Computed values

Within a learned potential, on slabs that it relaxed and DFT didn't, CuGaTeSe (No. 24) is found to have a mean surface energy γ of the equilibrium morphology (slabs relaxed by ML force field, not by DFT) of 0.52 J/m2, a fractional contribution of the dominant facet family to the Wulff surface area, using MLFF-relaxed rather than DFT-relaxed slabs of 26 %, an equilibrium crystal shape (ECS) flatness (slabs relaxed by ML potential, not DFT) of 1.06, a Wulff shape elongation (MLIP-relaxed slabs, no DFT relaxation) of 1.13 and an equilibrium morphology sphericity (slabs optimised by ML potential, not by DFT) of 0.93.
Within r²SCAN, the (010) surface of Ca8Cd7As6Se6 (Cm) is found to have a surface energy of 0.76 J/m2.
Within r²SCAN, RbSbF6 (R-3) is found to have a crystal density of 4.14 g cm⁻³, an energy above the convex hull of competing phases of -272 meV per atom and a cohesive energy of 3.86 eV atom⁻¹.
Within r²SCAN, Sc5Ge3 (P63/mcm) is found to have an E_f of -0.92 eV atom⁻¹.
La3BiO6 (No. 148) was studied in r²SCAN, where its E_f equals -3.05 eV atom⁻¹.
CaIn(OH)S2 (No. 166) was studied in an optimally tuned hybrid (PBE-based), where its tuned short-range Fock exchange fraction α equals 24.9 % and its Wannier spread Ω of the orbital used for tuning equals 2.59 Å².
Mg4W13Ru12 (No. 217) (no spin) was studied in r²SCAN, where its V/N equals 15.3 Å³ per atom.
CdZnSiO4 (Pnma) was studied in r²SCAN, where its crystal density equals 5.37 g cm⁻³, its energy above the convex hull of competing phases equals 26 meV per atom and its cohesive energy equals 4.80 eV atom⁻¹.